## Mn₆SnO₈ (Fm3̄m)
r²SCAN results
D_calc: 5.47 g cm⁻³
decomposition energy ΔE_d (compound minus competing phases): 107 meV atom⁻¹
crystal binding energy relative to isolated atoms: 4.86 eV per atom

## GeBi₄Br₂ (R3̄m)
r2SCAN+D4 results
D_calc: 7.86 g cm⁻³
decomposition energy ΔE_d (compound minus competing phases): 187 meV atom⁻¹

## Ba₅Sc₂Nb₁₄O₂₃F₂ (I4/mmm)
GGA-PBEsol results
D_calc: 6.67 g cm⁻³
decomposition energy ΔE_d (compound minus competing phases): 32 meV atom⁻¹
density of states at the Fermi energy: 0.20 per eV per atom

## K8Sc9Zr18O18N18 (Cm)
r²SCAN results
D_calc: 5.18 g cm⁻³
decomposition energy ΔE_d (compound minus competing phases): 45 meV atom⁻¹
crystal binding energy relative to isolated atoms: 6.46 eV per atom
density of states at the Fermi energy: 0.15 per eV per atom